Calculated properties

β-SiC, Ga(C), each chemical potential set to the energy per atom of the pure element by rev-vdW-DF2 with HSE06 band edges (remark: not converged with the cell's size; not checked against measurements) => formation energy with Fermi level in mid gap 6.26 eV, most stable charge with Fermi level in mid gap 1 e
GaAs, Re(Ga), each chemical potential set to the energy per atom of the pure element by r²SCAN with HSE06 band edges (remark: not checked against measurements) => formation energy with Fermi level in mid gap 3.12 eV, most stable charge with Fermi level in mid gap 0.00 e
alpha-GeTe, Re(Ge), each chemical potential set to the energy per atom of the pure element by DFT-HSE06 (remark: a hybrid suits this metal reservoir poorly; not checked against measurements) => formation energy with Fermi level in mid gap 2.44 eV, most stable charge with Fermi level in mid gap 0.00 e, formation energy with Fermi level at valence band top (charge +2) 1.92 eV, formation energy with Fermi level at valence band top (charge +1) 2.10 eV, formation energy with Fermi level at valence band top (charge 0) 2.44 eV, formation energy with Fermi level at valence band top (charge -1) 3.01 eV
alpha-Si3N4 (space group P31c), S on N's site, on the 6c site with 3 Si neighbours at a mean 1.73 Å, with the pure elements as reservoirs by r²SCAN with HSE06 band edges (remark: not converged with the cell's size; not checked against measurements) => formation energy with Fermi level in mid gap 4.15 eV, most stable charge with Fermi level in mid gap 1 e